Simulation summary

Crystal & Space group & Theory & Total magnetic moment per atom [Bohr magnetons per atom] \\
\hline
orthorhombic KNaMnO2 & Cccm, #66 & r2SCAN+U & 0.00 \\
orthorhombic NbVPt4 & Pmmm, #47 & r²SCAN & 0.00 \\
orthorhombic Pd3Pt & Pmm2, #25 & r²SCAN & 0.41 \\
Ti2CuZn5 & I4/mmm & r²SCAN & 0.25 \\
triclinic BaNbF6 & P-1, #2 & r²SCAN & 0.00 \\
tetragonal La2MgMnC & P4/mmm, #123 & r²SCAN & 0.00 \\
orthorhombic Hf3FeRh2GaAl2 & Imm2, #44 & r²SCAN & 0.22 \\
monoclinic CsBaCr3F12 & C2/c, #15 & r2SCAN+U & 0.00 \\
Cu5Cl7 & P-1 & r²SCAN & 0.17 \\
rhombohedral VZn3 & R-3m, #166 & r²SCAN & 0.00 \\
tetragonal BaSr6Mg2 & P4/mmm, #123 & r²SCAN & 0.00 \\
Na3MnRh3O8 & R-3m & r2SCAN+U & 0.00 \\
tetragonal Mn12Ge4N3 & P4/m, #83 & r²SCAN & 0.00 \\
tetragonal Fe4Al3 & I4/mmm, #139 & r²SCAN & 0.00 \\
trigonal TiVAt6 & P-31m, #162 & r2SCAN+rVV10 & 0.00 \\
tetragonal CdFeNpO6 & P42nm, #102 & r2SCAN+U & 0.00 \\